r2SCAN run on Sm6Co2Ga [Immm] finished: ⟨q_Bader⟩(Sm) = 0.86 e, ⟨q_Bader⟩(Co) = -1.62 e, ⟨q_Bader⟩(Ga) = -1.89 e
r2SCAN run on CaPt5P [No. 123] finished: ⟨q_Bader⟩(Ca) = 1.34 e, ⟨q_Bader⟩(Pt) = -0.34 e, ⟨q_Bader⟩(P) = 0.34 e
r2SCAN run on terbium stannate [No. 227] finished: ⟨q_Bader⟩(Tb) = 2.24 e, ⟨q_Bader⟩(Sn) = 2.58 e, ⟨q_Bader⟩(O) = -1.38 e
r2SCAN run on Rh2SnBi [No. 187] finished: ⟨q_Bader⟩(Rh) = -0.58 e, ⟨q_Bader⟩(Sn) = 0.67 e, ⟨q_Bader⟩(Bi) = 0.50 e
r2SCAN+rVV10 run on C8H24N2O4S [P42/nmc] finished: ⟨q_Bader⟩(C) = 0.20 e, ⟨q_Bader⟩(H) = 0.09 e, ⟨q_Bader⟩(O) = -1.45 e, ⟨q_Bader⟩(N) = -1.04 e, ⟨q_Bader⟩(S) = 4.03 e
r2SCAN run on KTl [No. 194] finished: ⟨q_Bader⟩(K) = 0.71 e, ⟨q_Bader⟩(Tl) = -0.71 e
r2SCAN run on Mn3Ga2Al2 [No. 12] finished: ⟨q_Bader⟩(Mn) = -0.07 e, ⟨q_Bader⟩(Ga) = -0.48 e, ⟨q_Bader⟩(Al) = 0.59 e
r2SCAN run on Ho5NiPb3 [No. 193] finished: ⟨q_Bader⟩(Ho) = 1.42 e, ⟨q_Bader⟩(Ni) = -1.56 e, ⟨q_Bader⟩(Pb) = -1.84 e
r2SCAN run on YNb2O5N [P1] finished: ⟨q_Bader⟩(Y) = 2.28 e, ⟨q_Bader⟩(Nb) = 2.75 e, ⟨q_Bader⟩(O) = -1.26 e, ⟨q_Bader⟩(N) = -1.48 e
r2SCAN run on Mg14ZnAl [No. 123] finished: ⟨q_Bader⟩(Mg) = 0.52 e, ⟨q_Bader⟩(Zn) = -3.20 e, ⟨q_Bader⟩(Al) = -4.12 e
r2SCAN run on SnF4 [I41/a] finished: ⟨q_Bader⟩(Sn) = 2.86 e, ⟨q_Bader⟩(F) = -0.71 e
r2SCAN+U run on SmMn(SeO3)2Cl [No. 2] finished: ⟨q_Bader⟩(Sm) = 2.31 e, ⟨q_Bader⟩(Mn) = 1.56 e, ⟨q_Bader⟩(Se) = 2.08 e, ⟨q_Bader⟩(Cl) = -0.76 e, ⟨q_Bader⟩(O) = -1.21 e